Computed values

crystal, space group, case, method, remark, magnetic moment [μB per atom]
WCo3, I4/mmm, -, optPBE-vdW, -, 0.07
GdMnSb2O8, P2, -, optB86b-vdW+U+SOC, -, 0.91
Pt6Ir4AlCo, Amm2, -, HSE, not the ground state, 0.60
gadolinium niobate, C2/c, "(010) face, 11.0 Å thick", HISS, -, 1.17
CoNiCu3, -, "slab cut parallel to the (11-20) plane, ~7 Å thick, outermost Co replaced by Ru", HSE, -, 0.56
FePt2Zn, P4/mmm, "(110) surface, 5.9 Å film", GGA-PBEsol, -, 0.91
Ce4Pd8CuPtGa6, I-42m, -, GGA-PBEsol, -, 0.11
MnFeGe, Pmmn, "(010) face, 9.4 Å thick", r²SCAN, -, 2.05
TiVInC, P63mc, "(10-10) face, 13.2 Å thick", GGA-PBEsol, -, 0.08
FeCoGa, I4mm, -, r²SCAN, -, 1.44
Mn2IrO4, Cmmm, -, r²SCAN, -, 1.29
Mn2AlO6, P-31m, "(10-10) face, 8.1 Å thick", r²SCAN, -, 0.56
Ru2CoAl2, I4/mmm, -, r²SCAN, -, 0.63
Rh4Co5, I4/mmm, "(100) face, 7.7 Å thick", rMS-RPBEl, -, 1.38
Cu4CoSi2S7, C2, -, r²SCAN, not the ground state, 0.21
Pt8Ni, I4/mmm, "(001) face, 7.7 Å thick", GGA-PBEsol, -, 0.20
ZrFeSb, P63mc, "(11-20) face, 10.8 Å thick", r²SCAN, -, 0.59
europium(II) iodide, Pnma, "(100) face, 12.1 Å thick", HISS, -, 2.33
CdI2-type VBr2, P-3m1, -, MS0, not the ground state, 1.00
W4ReS9Te, Cm, -, r2SCAN+D3(BJ), -, 0.06
sodium copper trifluoride, Pnma, "(001) face, 10.7 Å thick", SOGGA, -, 0.10
NaLi2CrO4, I-42m, -, WC, -, 0.12
Pt2Pd2Ni5, C2/m, "(001) face, 11.0 Å thick", GGA-PBEsol, -, 0.56
Rh5NiAl4, P4/mmm, "(110) face, 4.2 Å thick", HSE, -, 0.25
Ir2PtAl2Co, I4/mmm, -, GGA-PBEsol, -, 0.40
HoCo2Si2, I4/mmm, -, GGA-PBEsol, -, 0.76
LaUAs2, P4/mmm, "(110) face, 5.9 Å thick", HSE, -, 0.74
V2Sn2S3Se5, Cm, "two-dimensional (2D) nanosheet, N = 2 layers", r2SCAN+D3(BJ), -, 0.18
α-dicobalt silicide, -, "(110) face, 8.8 Å thick", DFT-LDA, -, 0.38
VPd, Pnma, "(100) surface, 13.8 Å film", r²SCAN, -, 0.93
NdScGe, I4/mmm, -, r²SCAN, -, 1.36
Rh7Ni2, P-31m, "(10-10) face, 7.9 Å thick", vdW-DF-C09, -, 0.18